* diamond-cubic Ge (Fd-3m), (311) surface, 5.2 Å film, hydrogen-capped: GGA-PBE excess energy per unit surface area vs. the bulk and free H$_{2}$ molecules 0.507 J m-2
* SiGe(11$\bar{2}$0) surface (R$\bar{3}$m, no. 166), H-capped slab of thickness 4.0 Å: GGA-PBEsol (remark: doubtful: it includes the strain energy of another functional's geometry) excess energy per unit surface area vs. the bulk and free H$_{2}$ molecules 0.244 J m-2